## cubic aluminium arsenide, Va$_{Al}$-O$_{As}$, most stable geometry for each charge state
HSE06 hybrid DFT results
remark: the spin is unsure; not checked against measurements
minimum principal component of the elastic dipole tensor for q = 0 (positive = expansive): -20.5 eV
P$_{2}$ (q = 0), elastic dipole tensor eigenvalue with P$_{1}$ ≤ P$_{2}$ ≤ P$_{3}$ (positive for expansion): -20.5 eV
elastic dipole tensor, max. principal value (q = 0, > 0 for expansion): -3.1 eV

## tetragonal rutile tin(IV) oxide, H$_{i}$-Zn$_{Sn}$, most stable geometry for each charge state
DD-r²SCAN results
remark: the supercell may bias an open shell's anisotropy; not checked against measurements
minimum principal component of the elastic dipole tensor for q = 0 (positive = expansive): -2.6 eV
P$_{2}$ (q = 0), elastic dipole tensor eigenvalue with P$_{1}$ ≤ P$_{2}$ ≤ P$_{3}$ (positive for expansion): 2.9 eV
elastic dipole tensor, max. principal value (q = 0, > 0 for expansion): 13.6 eV